Simulation summary

RuAg₃Co₂ (P3m1), on the lattice of RuNi3Co2; DFT-LDA; theoretical E_g 0.00 eV
ordered ScSbSe₁.₅Te₁.₅ (Pm), at 4 GPa; HSE06+D3; theoretical E_g 0.53 eV
AuGa₂PSe₂ (I4̄m2), on the lattice of AgGa2PSe2; HSE06 hybrid DFT; theoretical E_g 0.60 eV
Ag₂HfS₂Se (C2/m), +2% uniaxial strain along [010], other dimensions held; DFT (PBEsol); theoretical E_g 0.96 eV
InGa₂Al₃N₆ (P3m1); GW (G0W0 from PBE); theoretical E_g 2.33 eV
AgH4WNTe4 (I-4); HSE06+D3; theoretical E_g 1.09 eV
Mg₂LaTaO₆ (R3̄), +2% uniaxial strain along [11-20]; DD-RSH-CAM; theoretical E_g 6.96 eV
Ti₄InC₂O (P6̄m2); HISS; theoretical E_g 0.00 eV